When the reaction NH3(g) → N(surface) + 3/2 H2(g) on initially unpassivated copper (110) surface with nitrogen adsorbed to an areal density of 5.6 atoms/nm² (in-plane supercell area: 0.72 nm2) is calculated with rev-vdW-DF2//r²SCAN+rVV10 (remark: r2SCAN+rVV10 missed its lab check; a rebuilt layer, which a real surface needn't reach), the avg. reaction energy, zero to current coverage is 1.43 eV.

When HCHO(ads) on Mo(111) is calculated with rev-vdW-DF2 (remark: this method missed its lab check), the adsorption energy ΔE_ads (exothermic negative) is -2.20 eV and the ΔE_form with CH4, H2O and H2 gases as the energy reference is 0.14 eV.